| Crystal | Space group | Case | Method | Result | lab value |
|---|---|---|---|---|---|
| CuTi2MoO6 | R3 | - | r²SCAN+U | cell volume per atom 11.0 Å³/atom | - |
| wurtzite MgSe | P63mc | - | HSE06 hybrid DFT | calculated direct gap E$_{g}$^dir 3.64 eV | MgSe (zinc blende, F-43m): band gap = 4.05 eV (300 K) |
| monoclinic SnHf$_{2}$O$_{6}$ | No. 14 | - | r²SCAN+rVV10 | formation enthalpy -3.21 eV atom⁻¹ | - |
| Sc3MoN4 | P2/c | - | r2SCAN meta-GGA | cell volume per atom 10.9 Å³/atom | - |
| monoclinic CuSiO | No. 5 | - | r2SCAN meta-GGA | theoretical density 4.30 g/cm3; energy above the lowest-energy combination of other phases 87 meV atom⁻¹; cohesive energy (E$_{coh}$) 5.26 eV atom⁻¹; DOS at the Fermi level 0.14 per eV per atom | - |
| cubic Ni$_{2}$Cr$_{3}$C | No. 213 | double counting: fixed, bands: r2scan, kelvin: 600 | r²SCAN+DMFT at 600 K with a fixed double counting, paramagnetic | band gap of the paramagnetic state from DMFT 0.0 eV; m*/m$_{band}$ (DMFT) 1.44; DMFT Sommerfeld coefficient per mole of formula units 24.1 mJ/(mol K²); maximum single-axis long-lived local moment of the paramagnetic phase from DMFT 0.35 Bohr magnetons; highest DMFT-calculated instantaneous local moment along the quantization axis 2.03 Bohr magnetons | - |
| monoclinic ZrMnYCaO$_{6}$ | No. 9 | - | HSE06 hybrid DFT | calculated direct gap E$_{g}$^dir 1.18 eV | - |
| orthorhombic Ge$_{2}$ON$_{2}$ | No. 51 | - | r2SCAN meta-GGA | calculated band gap 0.51 eV | - |
| orthorhombic AgNi$_{3}$As$_{3}$ | No. 59 | - | r²SCAN+rVV10 | net magnetization 0.00 Bohr magnetons per atom | - |
| orthorhombic AlPdRh$_{2}$Si$_{2}$ | No. 19 | - | r2SCAN meta-GGA | formation enthalpy -0.82 eV atom⁻¹ | - |
| monoclinic SnInCuGeAs$_{4}$ | No. 7 | - | HSE06 with spin-orbit coupling | calculated band gap 0.19 eV | - |
| orthorhombic GaY$_{4}$N$_{5}$ | No. 31 | - | r2SCAN meta-GGA | theoretical density 6.00 g/cm3; energy above the lowest-energy combination of other phases 144 meV atom⁻¹; cohesive energy (E$_{coh}$) 5.88 eV atom⁻¹ | - |